First-principles data

r2SCAN with HSE06 band edges run on Ra2In2O5 (Ima2, #46), Mg substituting for In, Wyckoff position 4b at (0.25, 0.56, 0.02), most favourable chemical potential limit for the defect finished: defect formation energy at the valence band maximum (q = 0) = 1.09 eV, defect formation energy at the valence band maximum (q = -1) = 1.83 eV
DD-RSH-CAM run on CdAlSbTe (R3m), Si on Al's site finished: trap depth Ec − Et (-1/0) = 0.25 eV